{"formula": "NiAs-type TiSb", "sg": "P63/mmc", "xc": "DFT-r2SCAN", "titanium 3d occupation number per atom": 2.9, "occupied Ti 3d band centre relative to E_F [eV]": -1.94, "antimony 5s occupation number per atom": 1.6, "occupied Sb 5s band centre relative to E_F [eV]": -9.87, "antimony 5p occupation number per atom": 3.8, "occupied Sb 5p band centre relative to E_F [eV]": -3.16}
{"formula": "Ti6WZn5", "sg": "Cmmm", "xc": "DFT-r2SCAN", "titanium 3d occupation number per atom": 3.1, "occupied Ti 3d band centre relative to E_F [eV]": -1.38, "tungsten 5d occupation number per atom": 5.4, "occupied W 5d band centre relative to E_F [eV]": -1.71, "zinc 3d occupation number per atom": 9.9, "occupied Zn 3d band centre relative to E_F [eV]": -7.14}
{"formula": "tetragonal Tl₂SnGeI₆", "sg": "P4mm", "xc": "r2SCAN+rVV10", "germanium 4s occupation number per atom": 1.9, "centre of gravity of the occupied Ge 4s states with respect to the top of the valence band [eV]": -7.69, "germanium 4p occupation number per atom": 2.0, "iodine 5p occupation number per atom": 5.2, "centre of gravity of the occupied I 5p states with respect to the top of the valence band [eV]": -2.90}
{"formula": "orthorhombic Ce₂FeO₅", "sg": "Pnma", "xc": "r2SCAN+U", "oxygen 2p occupation number per atom": 4.8, "centre of gravity of the occupied O 2p states with respect to the top of the valence band [eV]": -3.79}
{"formula": "Ca4InSnN2", "sg": "Amm2", "xc": "DFT-r2SCAN", "tin 5p occupation number per atom": 3.1, "occupied Sn 5p band centre relative to E_F [eV]": -2.07, "nitrogen 2p occupation number per atom": 4.8, "occupied N 2p band centre relative to E_F [eV]": -1.37}
{"formula": "cubic Ba₄CuSb₃O₁₂", "sg": "Im3̄m", "xc": "DFT-r2SCAN", "barium 5p occupation number per atom": 5.9, "occupied Ba 5p band centre relative to E_F [eV]": -12.34, "copper 3d occupation number per atom": 9.6, "occupied Cu 3d band centre relative to E_F [eV]": -0.82, "antimony 5s occupation number per atom": 0.7, "occupied Sb 5s band centre relative to E_F [eV]": -9.57}
{"formula": "monoclinic (H₃O)₂SnCl₆·8H₂O", "sg": "P2₁/c", "xc": "r2SCAN+rVV10", "tin 5s occupation number per atom": 1.0, "centre of gravity of the occupied Sn 5s states with respect to the top of the valence band [eV]": -7.63, "tin 5p occupation number per atom": 1.1, "centre of gravity of the occupied Sn 5p states with respect to the top of the valence band [eV]": -2.90, "oxygen 2p occupation number per atom": 5.0, "centre of gravity of the occupied O 2p states with respect to the top of the valence band [eV]": -3.87}
{"formula": "tetragonal Zr₂Pd₉Sb", "sg": "P4/mmm", "xc": "DFT-r2SCAN", "antimony 5p occupation number per atom": 3.2, "occupied Sb 5p band centre relative to E_F [eV]": -4.60}
{"formula": "BaNi5Ga3", "sg": "Cmcm", "xc": "DFT-r2SCAN", "barium 5p occupation number per atom": 5.9, "occupied Ba 5p band centre relative to E_F [eV]": -13.20, "nickel 3d occupation number per atom": 8.9, "occupied Ni 3d band centre relative to E_F [eV]": -1.72, "gallium 4s occupation number per atom": 1.4, "occupied Ga 4s band centre relative to E_F [eV]": -6.77}
{"formula": "orthorhombic Ca₂Rh₅Ga₄", "sg": "Fmmm", "xc": "DFT-r2SCAN", "rhodium 4d occupation number per atom": 8.5, "occupied Rh 4d band centre relative to E_F [eV]": -2.11, "gallium 4s occupation number per atom": 1.2, "occupied Ga 4s band centre relative to E_F [eV]": -6.64, "gallium 4p occupation number per atom": 2.1, "occupied Ga 4p band centre relative to E_F [eV]": -2.90}
{"formula": "YFePoO6", "sg": "P-31c", "xc": "r2SCAN+U", "yttrium 4d occupation number per atom": 1.0, "centre of gravity of the occupied Y 4d states with respect to the top of the valence band [eV]": -2.85, "iron 3d occupation number per atom": 5.6, "centre of gravity of the occupied Fe 3d states with respect to the top of the valence band [eV]": -5.50, "polonium 6p occupation number per atom": 1.3, "centre of gravity of the occupied Po 6p states with respect to the top of the valence band [eV]": -4.78}
{"formula": "perovskite HoGaO₃", "xc": "DFT-r2SCAN", "oxygen 2p occupation number per atom": 4.9, "centre of gravity of the occupied O 2p states with respect to the top of the valence band [eV]": -1.74}
{"formula": "monoclinic TlOs(SO₄)₂", "sg": "C2/m", "xc": "DFT-r2SCAN", "thallium 6s occupation number per atom": 2.0, "centre of gravity of the occupied Tl 6s states with respect to the top of the valence band [eV]": -4.25, "thallium 6p occupation number per atom": 0.4, "centre of gravity of the occupied Tl 6p states with respect to the top of the valence band [eV]": -5.94, "osmium 5d occupation number per atom": 5.9, "centre of gravity of the occupied Os 5d states with respect to the top of the valence band [eV]": -2.10}
{"formula": "monoclinic Li₂In(HPO₄)(PO₄)", "sg": "P2₁", "xc": "DFT-r2SCAN", "phosphorus 3p occupation number per atom": 1.1, "centre of gravity of the occupied P 3p states with respect to the top of the valence band [eV]": -4.85, "oxygen 2p occupation number per atom": 5.1, "centre of gravity of the occupied O 2p states with respect to the top of the valence band [eV]": -2.60}
{"formula": "InGa7O12", "sg": "P-1", "xc": "DFT-r2SCAN", "gallium 4p occupation number per atom": 0.7, "centre of gravity of the occupied Ga 4p states with respect to the top of the valence band [eV]": -3.38, "oxygen 2p occupation number per atom": 4.9, "centre of gravity of the occupied O 2p states with respect to the top of the valence band [eV]": -2.33}
{"formula": "hexagonal YRuSn", "sg": "P6̄2m", "xc": "DFT-r2SCAN", "yttrium 4d occupation number per atom": 2.0, "occupied Y 4d band centre relative to E_F [eV]": -2.15, "ruthenium 4d occupation number per atom": 7.6, "occupied Ru 4d band centre relative to E_F [eV]": -1.66, "tin 5s occupation number per atom": 1.3, "occupied Sn 5s band centre relative to E_F [eV]": -7.77}
{"formula": "tetragonal Y₂CoInC", "sg": "P4/mmm", "xc": "DFT-r2SCAN", "indium 5p occupation number per atom": 2.4, "occupied In 5p band centre relative to E_F [eV]": -2.03, "carbon 2p occupation number per atom": 3.4, "occupied C 2p band centre relative to E_F [eV]": -3.45}
{"formula": "C6H14Cl4N2Pd", "sg": "P-1", "xc": "r2SCAN+rVV10", "carbon 2p occupation number per atom": 2.8, "centre of gravity of the occupied C 2p states with respect to the top of the valence band [eV]": -5.93, "chlorine 3p occupation number per atom": 5.5, "centre of gravity of the occupied Cl 3p states with respect to the top of the valence band [eV]": -2.17}
{"formula": "triclinic C₅H₁₈CeClO₁₀", "sg": "P1̄", "xc": "r2SCAN+rVV10", "carbon 2p occupation number per atom": 2.4, "centre of gravity of the occupied C 2p states with respect to the top of the valence band [eV]": -7.12, "oxygen 2p occupation number per atom": 4.8, "centre of gravity of the occupied O 2p states with respect to the top of the valence band [eV]": -6.39, "chlorine 3p occupation number per atom": 5.6, "centre of gravity of the occupied Cl 3p states with respect to the top of the valence band [eV]": -4.04}
{"formula": "tetragonal BaCaAu₂In", "sg": "I4̄m2", "xc": "DFT-r2SCAN", "barium 5p occupation number per atom": 6.0, "occupied Ba 5p band centre relative to E_F [eV]": -14.09, "gold 5d occupation number per atom": 9.8, "occupied Au 5d band centre relative to E_F [eV]": -4.69, "indium 5s occupation number per atom": 1.6, "occupied In 5s band centre relative to E_F [eV]": -5.35}
{"formula": "rhombohedral Pt₂Bi₃", "sg": "R3̄c", "xc": "r2SCAN+rVV10", "platinum 5d occupation number per atom": 9.0, "occupied Pt 5d band centre relative to E_F [eV]": -3.51, "bismuth 6s occupation number per atom": 1.9, "occupied Bi 6s band centre relative to E_F [eV]": -11.12, "bismuth 6p occupation number per atom": 3.1, "occupied Bi 6p band centre relative to E_F [eV]": -3.33}
{"formula": "Y5RhPd4", "sg": "P4/mmm", "xc": "DFT-r2SCAN", "yttrium 4d occupation number per atom": 2.0, "occupied Y 4d band centre relative to E_F [eV]": -2.49, "rhodium 4d occupation number per atom": 8.4, "occupied Rh 4d band centre relative to E_F [eV]": -2.44, "palladium 4d occupation number per atom": 9.3, "occupied Pd 4d band centre relative to E_F [eV]": -3.46}
{"formula": "monoclinic C₁₁H₁₇N₅O₅", "sg": "C2", "xc": "r2SCAN+rVV10", "carbon 2p occupation number per atom": 2.5, "centre of gravity of the occupied C 2p states with respect to the top of the valence band [eV]": -5.78, "hydrogen 1s occupation number per atom": 0.6, "centre of gravity of the occupied H 1s states with respect to the top of the valence band [eV]": -6.25, "oxygen 2p occupation number per atom": 4.7, "centre of gravity of the occupied O 2p states with respect to the top of the valence band [eV]": -4.12}
{"formula": "orthorhombic La₂Mg₃Ag", "sg": "Pmm2", "xc": "DFT-r2SCAN", "lanthanum 5d occupation number per atom": 2.9, "occupied La 5d band centre relative to E_F [eV]": -1.35, "lanthanum 4f occupation number per atom": 0.1, "occupied La 4f band centre relative to E_F [eV]": -0.79, "silver 4d occupation number per atom": 9.8, "occupied Ag 4d band centre relative to E_F [eV]": -4.83}